{"formula": "(10-10)-oriented Na2ThF6 surface", "sg": "P321, trigonal", "case": "thickness t = 15.6 Å", "xc": "HSE06", "mean distance to the nearest neighbour [Å]": 2.274, "distance between the film's outermost nuclei [Å]": 14.00, "shortest distance between two atoms [Å]": 2.200}
{"formula": "(010)-oriented LiTlZnSe2 surface", "sg": "C2/m, monoclinic", "case": "thickness t = 8.3 Å", "xc": "HSE06", "mean distance to the nearest neighbour [Å]": 2.538, "distance between the film's outermost nuclei [Å]": 6.782, "shortest distance between two atoms [Å]": 2.359}
{"formula": "(10-10)-oriented MgPb2Se3 surface", "sg": "P-3m1, trigonal", "case": "thickness t = 10.8 Å", "xc": "HSE06", "mean distance to the nearest neighbour [Å]": 2.744, "distance between the film's outermost nuclei [Å]": 10.00, "shortest distance between two atoms [Å]": 2.440}
{"formula": "(100)-oriented HgTlCl surface", "sg": "P4/nmm, tetragonal", "case": "thickness t = 4.4 Å", "xc": "r²SCAN", "remark": "doubtful", "mean distance to the nearest neighbour [Å]": 3.050}